DFT results

| Crystal | Method | Shortest C-Mo distance (adsorbate C, surface Mo) [Å] | Length of the longest C-H bond within the adsorbed species [Å] | d_max(C-C) within the adsorbate [Å] |
|---|---|---|---|---|
| Mo(321) with adsorbed CH3CCH | rev-vdW-DF2 | 2.17 | 1.11 | 1.52 |